compound, symmetry, functional, result
Cl5 Cu1 Fr3, I4/mcm, r²SCAN+rVV10, mean Bader charge (Fr) 0.88 e; mean Bader charge (Cu) 0.96 e; mean Bader charge (Cl) -0.72 e
Ge1 Rh6 V5, Immm, r2SCAN meta-GGA, mean Bader charge (V) 1.07 e; mean Bader charge (Rh) -0.94 e; mean Bader charge (Ge) 0.29 e